DFT results

- Pt(111)/monoclinic HfO$_2$(010)/Pt(111) stack, Hf atom (bonded to 7 O at 2.03 to 2.57 Å; bonded to the added O; 2.9 Å into the monoclinic HfO2(010) from the electrode's outer plane) at interstitial O (1.9 Å into the monoclinic HfO2(010) from the electrode's outer plane) in a stack: LAK ΔSCF on r2SCAN geometries (remark: atoms' shifts narrowly missed their lab check; one small model of the interface; the frozen core made Hf's shifts 21% too large in test molecules) E$_B$(Hf 4f, with defect) − E$_B$(Hf 4f, same atom without defect) -0.19 eV
- monoclinic HfO$_2$(001)/amorphous SiO$_2$ stack, Hf atom (bonded to 6 O at 2.02 to 2.39 Å and 1 N at 2.10 Å; bonded to the added N; 1.3 Å into the monoclinic HfO2 from the interface) at an O vacancy with added N (charge -1; 0.3 Å into the monoclinic HfO2 from the interface) in a stack: HSE06 ΔSCF (remark: atoms' shifts narrowly missed their lab check; one small model of the interface; the frozen core made Hf's shifts 21% too large in test molecules) Hf 4f core-level shift (CLS) referenced to the mean binding energy within the m-HfO$_2$ in the absence of the defect -0.61 eV
- HfO$_2$/SiO$_2$/Si(001), Hf atom (bonded to 7 O at 1.95 to 2.48 Å; 2.5 Å from the defect's centre; 4.7 Å into the amorphous HfO2 from the SiO2/HfO2 interface nearest the channel's upper face) at an O vacancy (charge +2; 4.5 Å into the amorphous HfO2 from the SiO2/HfO2 interface nearest the channel's upper face) in a stack: PBEsol ΔSCF on HSE06 geometries (remark: atoms' shifts narrowly missed their lab check; one small model of the interface; includes a wider rearrangement of the stack; a final state kept from drawing electrons into an empty level; the frozen core made Hf's shifts 21% too large in test molecules) ΔBE(Hf 4f) vs. the interior mean of defect-free amorphous HfO$_2$ -0.12 eV, initial-state Hf 4f CLS vs. the mean line of the defect-free a-HfO$_2$ interior -0.07 eV, final-state contribution to the Hf 4f core-level shift relative to the mean line inside defect-free amorphous HfO$_2$ -0.05 eV